{"formula": "reaction Ni(CH2CHCH2)2* → Ni(CH2CHCH2)* + CH2CHCH2* on Ni-terminated δ-Ni2Si(100) (axes b < a < c) precovered with 6.7 CH3 per nm²", "case": "in-plane cell area 1.05 nm²", "xc": "harmonic transition-state theory on rev-vdW-DF2", "remark": "this method missed its lab check on clean surfaces' barriers; the layer rearranges into a higher form than its reference, and a lower one may exist; DFT didn't follow the whole path; may be too fast, as any rise to the separated fragments isn't counted", "log10(k_f/s⁻¹) at 200 °C": -5.6, "log10(k_f/s⁻¹) at 300 °C": -2.7, "log10(k_f/s⁻¹) at 400 °C": -0.7, "log10 of the reactive sticking coefficient at 300 °C, neglecting site blocking by the layer": -15.4}
{"formula": "Ru(0001)-(2×2) with 0.25 ML of O in hcp sites", "case": "C atom (in C13H17HfO; bonded to 3 H and O) of reacted Hf(MeCp)2Me(OMe) (split into C13H17HfO (on O) and CH3 (on Ru)), adsorbed at a surface density of 0.57 × 10¹⁴ per cm²", "xc": "r²SCAN on r²SCAN+rVV10 geometries", "remark": "other products may be lower", "ground-state Bader charge of C [e]": 0.55, "net Bader charge of the core-ionized carbon atom, core-hole charge included [e]": -0.55, "screening electrons gained by the adsorbate with the core hole (Bader count, which overstates charge transfer)": 0.34}
{"formula": "Ge (Fd-3m) with O on 1.56% of the Ge sites (6.8×10²⁰ cm⁻³)", "case": "periodic array of neutral dopants, at the undoped r2SCAN lattice, site symmetry mm2, no spin-orbit coupling, conduction band edge taken at L", "xc": "r2SCAN", "remark": "not checked against measurements; another form is close in energy, and other methods may prefer it; its carriers are neither clearly free nor bound", "E(lowest split CBM level, doped) − E_CBM(undoped) [eV]": -0.115, "spectral weight of the lowest level of the split conduction band edge [%]": 18, "ΔE_C on doping, 2nd-lowest sublevel of the split edge [eV]": -0.009, "fraction of conduction-band-edge spectral weight in the second lowest of the split levels [%]": 10, "doping-induced conduction band edge shift ΔE_c for the third split level from the bottom [eV]": 0.070, "spectral weight of the third-lowest level of the split bottom of the conduction band [%]": 24}
{"formula": "fluorinated α-Al2O3(0001) with 10.2×10¹⁴ F/cm²", "case": "reaction Al(OiPr)2* + F* + iPrOH(g) → Al(OiPr)3* + HF(g) at a top Al atom (originally bonded to 3 F and 3 O), 1.37 nm² supercell with the surface rebuilt", "xc": "r²SCAN+rVV10", "remark": "not checked against measurements; the surface has many rebuilt forms, and lower ones may exist", "ΔE of ligand uptake [eV]": 0.09}
{"formula": "β-Si3N4(0001) surface terminated with 6.0 NH2 and 6.0 NH per nm²", "case": "band of the symmetric N-H stretch of weakly hydrogen-bonded NH2 bonded to Hf and Si (the higher in wavenumber of 2 such; one mode per cell) at the reacting site after the step N-HfCl2(NH2)* + NH3 → N-HfCl(NH2)2* + HCl (earlier: HfCl4 binds at N-H and loses Cl as HCl, then NH3 replaces the grafted group's Cl with NH2, releasing HCl), in-plane cell area of 1.5 nm²", "xc": "rev-vdW-DF2", "remark": "such values missed their lab check in r2SCAN+rVV10; the product may have lower forms", "harm. freq. [cm⁻¹]": 3392}
{"formula": "CH3CH* + O* -> CH3C* + OH* on Pt (111)", "xc": "harmonic transition-state theory on r²SCAN+rVV10//rev-vdW-DF2", "remark": "the same calculation in rev-vdW-DF2 missed its lab check on barriers; the path may rise further; only an estimate, as no saddle converged", "common logarithm of the rate constant of the forward reaction in s⁻¹ per site, at 200 °C and unit coverages": -0.7, "common logarithm of the rate constant of the forward reaction in s⁻¹ per site, at 300 °C and unit coverages": 1.6, "common logarithm of the rate constant of the forward reaction in s⁻¹ per site, at 400 °C and unit coverages": 3.3, "log10 of the reverse rate coefficient in s⁻¹ per surface site at 300 °C, for unit coverages of the reacting species": -5.7}
{"formula": "CaTiO3 (perovskite, 8 f.u. cell, 1 Na in place of Ca, 1 Ta in place of Ti)", "case": "space group P1, single quasi-random configuration, relaxed stress-free cell", "xc": "r²SCAN+rVV10", "remark": "not checked against measurements", "ECN of Na": 7.3, "maximum atomic displacement of Na relative to its ideal position [angstrom]": 0.09, "average length of the bonds to titanium [angstrom]": 1.951, "shortest nearest-neighbour bond length at Ti sites [angstrom]": 1.844, "ECN of Ti": 5.9, "maximum atomic displacement of Ti relative to its ideal position [angstrom]": 0.11}
{"formula": "amorphous In-Zn oxide (In:Zn = 1:3)", "case": "Zn atom (bonded to 4 O; 2.40 Å from the defect) at interstitial H (charge +1; as a hydroxyl; nearest metals Zn at 2.3 Å, Zn at 2.4 Å, Zn at 2.5 Å, Zn at 2.8 Å and In at 3.3 Å)", "xc": "r2SCAN", "remark": "not checked against measurements; a learned potential made the glass; includes a lasting rearrangement of the glass; without the cell's charged background, about 0.2 eV higher per unit of positive charge; with the core hole its sign may differ", "initial-state Zn 1s core-level shift (CLS) from the mean Zn binding energy in the defect-free film [eV]": 0.03, "initial-state ΔBE(Zn 1s) vs. the same atom without the defect [eV]": 0.20}
{"formula": "4H-SiC", "sg": "P63mc", "case": "Ti on Si's site next to interstitial N, 4H polytype, charge 0, spin 1/2, on the quasi-cubic site of Si, about Cs symmetry, nucleus: N with 1 C at 1.34 Å, 1 Si at 1.67 Å and 1 Ti at 1.92 Å, part of the defect and with the most spin", "xc": "DD-PBE0 on HSE06 geometries", "remark": "the sign means little, as η is near 1", "¹⁴N nuclear quadrupole coupling constant [MHz]": 1.81}
{"formula": "transition state of the gas-phase protolysis Pt(MeCp)(CH3)3 + HBr → Pt(MeCp)(CH3)2Br + CH4", "case": "spin multiplicity 1, reaction step 1/2", "xc": "ωB97X-D3(BJ)", "modulus of the imaginary frequency ω‡ [cm⁻¹]": 858, "Pt···H separation in the additional bonding contact between the reactants [angstrom]": 1.90, "order of the additional platinum-hydrogen bond between the two reacting species from Mayer analysis": 0.17, "Hirshfeld charge of the first reactant fragment [e]": 0.43}
{"formula": "hexagonal MoC", "sg": "#187", "case": "In diffusion via vacancies, substitutional on the C site, paired with V_C", "xc": "r2SCAN", "remark": "this method missed its lab check; an upper bound", "diffusion activation energy at constant vacancy concentration [eV]": 2.13}
{"formula": "gas-phase reaction MoH2Cp2 + SiF(OSiH3)3 → MoH2CpF + Si(OSiH3)3(cyclo[CHCHCHCHCH])", "case": "second reactant: a molecular model of a fluoride; surface modeled: silica", "xc": "transition-state theory with Eckart tunneling on ωB97M-V//ωB97X-D3(BJ)", "remark": "not checked against measurements", "log₁₀[k_∞(100 °C)/(cm³ molec⁻¹ s⁻¹)]": -45.9, "log₁₀[k_∞(200 °C)/(cm³ molec⁻¹ s⁻¹)]": -39.8, "log₁₀[k_∞(300 °C)/(cm³ molec⁻¹ s⁻¹)]": -35.8, "log₁₀[k_∞(400 °C)/(cm³ molec⁻¹ s⁻¹)]": -33.0}
{"formula": "Y2O3 with an amorphous structure", "case": "reaction Y-O + H2 → Y-H + H-O of one molecule with one Y-O bond, d(Y–O) = 2.28 Å, bond selected for a low-lying product, attacked Y 6-fold coordinated by O, leaving O 4-fold coordinated by Y, angles 89°, 100°, 134° to the bond", "xc": "r²SCAN+rVV10", "remark": "this method missed its lab check on reaction energies; a learned potential made the glass; other bonds change too; the search is unsure in glasses with a metal; the attacked bond doesn't fully break", "ΔG of reaction at 25 °C, 1 bar per gas [eV]": 0.41, "ΔG of reaction at 400 °C, 1 bar per gas [eV]": 0.91, "ΔG of reaction at 900 °C, 1 bar per gas [eV]": 1.57}
{"formula": "amorphous SiO2 with 4.1 nm⁻² Si-CH3", "case": "one impact of a neutral 15 eV Ar atom, incident along the surface normal, impact point 0.1 Å from the centre of the widest gap among the topmost atoms, path 1.83 Å from O at 1.7 Å below the top and 1.53 Å from O at 2.5 Å below the top, substrate at 0 K, depths relative to the highest host atom, positive downward", "xc": "r²SCAN molecular dynamics", "remark": "the total energy wasn't well conserved; one trajectory, not a mean; a learned potential made the glass", "increase in potential energy at t = 52.3 fs [eV]": 6.08, "increase in potential energy at t = 56.8 fs [eV]": 7.21, "increase in potential energy at t = 107.8 fs [eV]": 5.64, "increase in potential energy at t = 175.3 fs [eV]": 5.59, "increase in potential energy at t = 296.8 fs [eV]": 4.86, "increase in potential energy at t = 392.8 fs [eV]": 3.63}
{"formula": "ferroelectric o-phase (Pca21) HfO2 (001) layer between two grounded Ti-terminated TiN (111) contacts", "case": "8 cation planes thick, rock-salt TiN strained to fit the film, abrupt single-domain model, polarization counted from cubic fluorite, with 1/2 O added and 1/2 H added for each outermost cation at its top interface", "xc": "LDA on r²SCAN+rVV10 geometries", "remark": "not checked against measurements; such voltages were far off in lab checks, mostly with the wrong sign", "V_bi at D = 0 (top electron barrier minus bottom) [V]": -0.02}
{"formula": "CO(ads) on Ni2Al3(10-11) with Al termination", "xc": "rev-vdW-DF2", "closest C(ads)–Al(surf) contact [angstrom]": 1.94, "closest O(ads)–Al(surf) contact [angstrom]": 1.91, "C-O bond length of the adsorbed species [angstrom]": 1.48}